Simulation summary

tantalum digermanide (I4/mmm, No. 139) by r2SCAN → reflectance at a wavelength of 450 nm 57 %, reflectance at a wavelength of 550 nm 53 %, reflectance at a wavelength of 633 nm 53 %, reflectance at a wavelength of 650 nm 54 %
Hf4CuInC2 (P-6m2, No. 187) by r2SCAN → reflectance at a wavelength of 450 nm 41 %, reflectance at a wavelength of 550 nm 37 %, reflectance at a wavelength of 633 nm 52 %, reflectance at a wavelength of 650 nm 52 %
Au4GeP10 (R3m) by r2SCAN → reflectance at a wavelength of 450 nm 42 %, reflectance at a wavelength of 550 nm 43 %, reflectance at a wavelength of 633 nm 43 %, reflectance at a wavelength of 650 nm 43 %
FePt2Cu (I4/mmm) by r2SCAN → reflectance at a wavelength of 450 nm 64 %, reflectance at a wavelength of 550 nm 65 %, reflectance at a wavelength of 633 nm 63 %, reflectance at a wavelength of 650 nm 63 %
Sr2AgIn (P21/m) by r2SCAN → reflectance at a wavelength of 450 nm 41 %, reflectance at a wavelength of 550 nm 53 %, reflectance at a wavelength of 633 nm 61 %, reflectance at a wavelength of 650 nm 62 %
Na3Zn4F12 (Im-3) by r2SCAN → reflectance at a wavelength of 450 nm 1 %, reflectance at a wavelength of 550 nm 2 %, reflectance at a wavelength of 633 nm 2 %, reflectance at a wavelength of 650 nm 2 %
Sc3Ga2 (I4/mcm, No. 140) by r2SCAN → reflectance at a wavelength of 450 nm 47 %, reflectance at a wavelength of 550 nm 51 %, reflectance at a wavelength of 633 nm 56 %, reflectance at a wavelength of 650 nm 57 %
LaNi2GaSb (P4/nmm, No. 129) by r2SCAN → reflectance at a wavelength of 450 nm 41 %, reflectance at a wavelength of 550 nm 40 %, reflectance at a wavelength of 633 nm 47 %, reflectance at a wavelength of 650 nm 48 %